Formula & Symmetry & Method & Binding energy of the indirect exciton with the ions' screening [eV] & Binding energy of the lowest exciton with the ions' screening [eV] & Radius of the lowest exciton with the ions' screening [Å] & Share by which the ions weaken the binding of the lowest exciton, be it direct or indirect [%] & Phonon energy under which nine tenths of the ions' screening lies [meV] \\
\hline
Ba3Sn2O7 & I4/mmm & r²SCAN+rVV10 & 0.0491 & 0.0491 & 9.5 & 81 & 87 \\